We ran r2SCAN meta-GGA on Sc6SeS3 (space group P21/m) and found that its E_f is -1.59 eV/atom.

When CuZnGa4 (space group No. 140) is calculated with r2SCAN meta-GGA, the E_f is -0.01 eV/atom.

We ran r2SCANh on Bi4GeSe7 (space group No. 164) and found that its E_f is -0.37 eV/atom.

We ran r2SCAN+rVV10 on Ag2Te3 (space group No. 43) and found that its E_f is 0.06 eV/atom.

When forsterite (Mg2SiO4) is calculated with HSE06 hybrid DFT, the E_f is -2.93 eV/atom. Experiment gives it a formation enthalpy of -2178.5 kJ/mol (forsterite, 298 K).

We ran r2SCAN meta-GGA on Ag2HgSnSe2S2 (space group No. 5) and found that its E_f is -0.30 eV/atom.

We ran r2SCAN meta-GGA on A15 Nb3Ge (space group No. 223) and found that its E_f is -0.34 eV/atom.

When Aurivillius-phase SrBi2Ta2O9 (space group No. 36) is calculated with r2SCAN meta-GGA, the E_f is -2.60 eV/atom.

When LaGe (space group No. 63) is calculated with DFT (PBEsol), the E_f is -0.86 eV/atom.

We ran r2SCAN+rVV10 on Janus SnSeS (space group P3m1) and found that its E_f is -0.47 eV/atom.

When V3AlC2 (space group No. 194) is calculated with r2SCAN meta-GGA, the E_f is -0.61 eV/atom.

We ran r2SCAN meta-GGA on Nd2CoOs3 (space group No. 166) and found that its E_f is -0.11 eV/atom.